Simulation summary

compound	space group	system	functional	remark	total spin moment per cell [μB]	largest atomic spin magnetic moment [μB]
InGa2As3	#25	neutral arsenic-on-indium antisite defect (AsIn), 24-atom cell	AM05	-	0.000	0.000
In7GaTe2Se6	#156	neutral indium monovacancy (VIn) (site 6 of 7), 48-atom cell	r2SCAN+D3(BJ)	doubtful	0.333	0.024
LiMgFeO3	#5	neutral iron monovacancy (VFe), 36-atom cell	vdW-DF-cx	doubtful: the moment doesn't fit the electron count, so bands are partly filled on this k-mesh	0.958	3.788
tetragonal Cu2CdGeSe4	-	substitutional rhodium on the cadmium site (RhCd), 1 in 5	AM05	doubtful: the moment doesn't fit the electron count, so bands are partly filled on this k-mesh	0.629	0.219